We ran HSEsol on Y2GeCl2 [Pmmn] and found that its magnetization M is 0.00 μ_B/atom.
When RbFeO2 [R-3c] is calculated with r²SCAN+U, the magnetization M is 0.00 μ_B/atom.
We ran DFT-HSE06 on RbCoO2 [Pna21] and found that its magnetization M is 0.00 μ_B/atom.
When Na2BiAuO4 [C2/m] is calculated with DFT-r2SCAN, the magnetization M is 0.00 μ_B/atom.